Within r2SCAN+rVV10, Ce-alloyed polar Pca2₁ Hf0.25Zr0.75O2 with Ce on 3.12% of cation sites (0 GPa, Zr24Hf7CeO64 quasirandom supercell, single configuration, single domain, 1-axis on the long axis, 3-axis on the polarization vector as defined from cubic fluorite) (remark: not checked against measurements) is found to have a piezoelectric strain coefficient d33 of -2.8 pm/V, a piezoelectric strain coefficient d31 of -2.4 pm/V, a piezoelectric strain coefficient d32 of -2.8 pm/V, a piezoelectric strain coefficient d15 of -2.6 pm/V, a piezoelectric strain coefficient d24 of 7.9 pm/V and a d33,f with in-plane substrate clamping, along c of -4.48 pm/V.

Within r2SCAN+rVV10, polar orthorhombic (Pca21) Hf0.5Zr0.5O2 with Al on 6.25% of the cation sites, Y on 6.25% of the cation sites and compensating vacancies on 3.12% of the O sites (stress-free, one quasi-random Hf14Zr14Al2Y2O62 cell, single domain, axis 1 the long one and 3 along the polarization as counted from fluorite) (remark: not checked against measurements; uncertain, as one strain is very soft) is found to have a piezoelectric strain coefficient d33 of -4.6 pm/V, a piezoelectric strain coefficient d31 of 1.4 pm/V, a piezoelectric strain coefficient d32 of -3.3 pm/V, a piezoelectric strain coefficient d15 of -5.6 pm/V and a piezoelectric strain coefficient d24 of 25.5 pm/V.

Ti-alloyed polar Pca2₁ HfO2 with Ti on 6.25% of cation sites (0 GPa, Hf30Ti2O64 quasirandom supercell, single configuration, single domain, 1-axis on the long axis, 3-axis on the polarization vector as defined from cubic fluorite) was studied in HSE (remark: not checked against measurements), where its piezoelectric strain coefficient d33 equals -2.3 pm/V, its piezoelectric strain coefficient d31 equals -9.0 pm/V, its piezoelectric strain coefficient d32 equals -1.9 pm/V, its piezoelectric strain coefficient d15 equals -7.6 pm/V, its piezoelectric strain coefficient d24 equals 4.5 pm/V and its d33,f with in-plane substrate clamping, along c equals -4.42 pm/V.

Within r2SCAN+rVV10, Sn-alloyed polar Pca2₁ Hf0.5Zr0.5O2 with Sn on 18.8% of cation sites (0 GPa, Hf13Zr13Sn6O64 quasirandom supercell, single configuration, single domain, 1-axis on the long axis, 3-axis on the polarization vector as defined from cubic fluorite) (remark: not checked against measurements; uncertain, as one strain is very soft) is found to have a piezoelectric strain coefficient d33 of -6.1 pm/V, a piezoelectric strain coefficient d31 of -15.9 pm/V, a piezoelectric strain coefficient d32 of -0.9 pm/V, a piezoelectric strain coefficient d15 of -9.1 pm/V and a piezoelectric strain coefficient d24 of 3.4 pm/V.

wurtzite-type AlN with zinc substituted on 25% and tungsten on 8.33% of the cation sites (stress-free, Al32Zn12W4N48 SQS supercell, one configuration, monodomain) was studied in r²SCAN (remark: the same calculation in r2SCAN+rVV10 missed its lab check; the gap is narrow, which makes responses unsure), where its piezoelectric strain coefficient d33 equals 5.5 pm/V, its piezoelectric strain coefficient d31 equals -2.1 pm/V, its piezoelectric strain coefficient d15 equals -2.7 pm/V and its d33,f with in-plane substrate clamping, along c equals 4.11 pm/V.

Within r2SCAN+rVV10, wurtzite-type GaN with calcium substituted on 8.33% and silicon on 8.33% of the cation sites (stress-free, Ga40Ca4Si4N48 SQS supercell, one configuration, monodomain) (remark: this method missed its lab check) is found to have a piezoelectric strain coefficient d33 of 3.4 pm/V, a piezoelectric strain coefficient d31 of -1.7 pm/V, a piezoelectric strain coefficient d15 of -4.2 pm/V and a d33,f with in-plane substrate clamping, along c of 2.33 pm/V.

wurtzite-type AlN with zinc substituted on 16.7% and germanium on 16.7% of the cation sites (stress-free, Al32Zn8Ge8N48 SQS supercell, one configuration, monodomain) was studied in HSE (remark: the same calculation in r2SCAN+rVV10 missed its lab check), where its piezoelectric strain coefficient d33 equals 4.0 pm/V, its piezoelectric strain coefficient d31 equals -1.8 pm/V, its piezoelectric strain coefficient d15 equals -3.0 pm/V and its d33,f with in-plane substrate clamping, along c equals 2.98 pm/V.

wurtzite Al0.75Sc0.25N with Ca on 6.25% of the cation sites and compensating vacancies on 2.08% of the N sites (stress-free, one quasi-random Al33Sc12Ca3N47 cell, single domain) was studied in GGA-PBEsol (remark: the same calculation in r2SCAN+rVV10 missed its lab check), where its piezoelectric strain coefficient d33 equals 24.6 pm/V, its piezoelectric strain coefficient d31 equals -8.8 pm/V, its piezoelectric strain coefficient d15 equals -3.9 pm/V and its d33,f with in-plane substrate clamping, along c equals 14.12 pm/V.

Within DFT-LDA, wurtzite GaN with Li on 4.17% of the cation sites and Ti on 8.33% of the cation sites (stress-free, one quasi-random Ga42Ti4Li2N48 cell, single domain) (remark: the same calculation in r2SCAN+rVV10 missed its lab check) is found to have a piezoelectric strain coefficient d33 of 3.5 pm/V, a piezoelectric strain coefficient d31 of -1.7 pm/V, a piezoelectric strain coefficient d15 of -3.3 pm/V and a d33,f with in-plane substrate clamping, along c of 2.44 pm/V.

wurtzite AlN with Mg on 12.5% of the cation sites and Hf on 12.5% of the cation sites, with the dopants filling whole columns along c (stress-free, Al36Mg6Hf6N48 cell, single domain) was studied in r²SCAN (remark: the same calculation in r2SCAN+rVV10 missed its lab check), where its piezoelectric strain coefficient d33 equals 9.9 pm/V, its piezoelectric strain coefficient d31 equals -3.8 pm/V, its piezoelectric strain coefficient d15 equals -2.4 pm/V and its d33,f with in-plane substrate clamping, along c equals 6.87 pm/V.

polar orthorhombic (space group No. 29) ZrO2 co-substituted with Y (6.25% of cation sites) and Ti (3.12% of cation sites) plus compensating O-site vacancies (1.56% of O sites) (0 GPa, Zr29Y2TiO63 quasirandom supercell, single configuration, single domain, 1-axis on the long axis, 3-axis on the polarization vector as defined from cubic fluorite) was studied in HSE (remark: not checked against measurements; uncertain, as one strain is very soft; functionals disagree widely), where its piezoelectric strain coefficient d33 equals -40.5 pm/V.

Within r²SCAN, polar orthorhombic (Pca21) Hf0.5Zr0.5O2 with Al on 12.5% of the cation sites and F on 6.25% of the anion sites (stress-free, one quasi-random Hf14Zr14Al4O60F4 cell, single domain, axis 1 the long one and 3 along the polarization as counted from fluorite) (remark: not checked against measurements; a more distorted form of the stress-free polar phase is lower; uncertain, as one strain is very soft) is found to have a piezoelectric strain coefficient d33 of -3.1 pm/V, a piezoelectric strain coefficient d31 of -11.8 pm/V, a piezoelectric strain coefficient d32 of -0.5 pm/V, a piezoelectric strain coefficient d15 of -18.4 pm/V and a piezoelectric strain coefficient d24 of 7.1 pm/V.